Q: What does HSE give for K$_{2}$O$_{7}$Tl$_{2}$V$_{2}$ [#164]?
A: The computed band gap is 3.17 eV.

Q: What does r²SCAN give for Cu3NbTeSe3 [R3m]?
A: The static dielectric constant is 7.7.

Q: What does optB86b-vdW give for GeBrCl [Pmn21]?
A: The volume is 28.4 Å³/atom.

Task: estimate the HSE result for O$_{3}$SbTl [#148].
Answer: computed least direct gap 3.81 eV, density 6.07 g/cm³ and energy above competing phases -126 meV/atom